Compound; System; Functional; Remark; Quadrupole coupling C_Q of ⁶⁷Zn [MHz]
a-In-Zn-O (cation ratio In:Zn = 1:3); "Zn atom (bonded to 4 O; 2.93 Å from the defect) at an O vacancy holding one H (charge -1; as H on metal; the missing O was bonded to 3 In and 1 Zn; nearest metals In at 1.6 Å, In at 2.0 Å, Zn at 2.3 Å, In at 2.7 Å and In at 3.6 Å)"; LAK on r²SCAN geometries; "such values missed their lab check; a learned potential made the glass; it may ionize in a larger cell; metals trap two of the electrons, and in HSE06 such forms are almost never as stable as charge +1"; -23.1